{"formula": "Au on Ta's site in amorphous Ir45Ta55", "case": "mean over sites", "xc": "RPBE on r2SCAN geometries", "remark": "the same calculation in r2SCAN missed its lab check; a learned potential made the glass; only 1 site gave a value; sites were chosen for an easy hop of the host's atom", "ΔQ relative to Ta self-diffusion (ΔEm − Eb, vacancy mechanism, Eb > 0 for attraction) [eV]": -0.64}
{"formula": "substitutional boron on an tantalum site in a-Cu50Ta50", "case": "mean value over the sites sampled", "xc": "RPBE on r2SCAN geometries", "remark": "the same calculation in r2SCAN missed its lab check; a learned potential made the glass; other atoms move most in some hops; some hops don't start from their lowest state; some hops differ from the host atom's; only 1 site gave a value; sites were chosen for an easy hop of the host's atom", "ΔQ relative to Ta self-diffusion (ΔEm − Eb, vacancy mechanism, Eb > 0 for attraction) [eV]": 0.40}